{"compound": "hydroxylated bixbyite Y2O3(111) surface with 3.1 bridging OH groups per nm²", "system": "surface Y atom (bonded to 6 O, and to Cl of the adsorbate; 1.2 Å below the adsorbate-free surface's top heavy atom) beside the adsorbed product of the step O-H* + HfCl4 → O-HfCl3* + HCl, surface concentration Γ = 0.52 nm⁻²", "method": "r2SCAN+rVV10", "remark": "the product may have lower forms", "shortest bond length Y-O [Å]": 2.24, "longest bond length Y-O [Å]": 2.47, "bond length Y-Cl (to the adsorbate) [Å]": 3.09}